Calculated properties

Ca2GaNbO6 in R3, spin-restricted / DFT (r2SCAN) / D_calc: 4.86 g/cm³ / atomization energy per atom: 6.00 eV/atom
Ba2CaF6 in P-3m1 / r²SCAN, of the electrons alone, at long wavelengths / index of refraction: 1.504 / double refraction: 0.005
SrHg3Bi in I4mm / r²SCAN with spin-orbit coupling / Fermi-surface-averaged spin splitting in r²SCAN: 132 meV
La3PbN in Pm-3m / anisotropic Eliashberg theory in r²SCAN / superconducting transition temperature from anisotropic Eliashberg theory with the r2SCAN functional: 2.2 K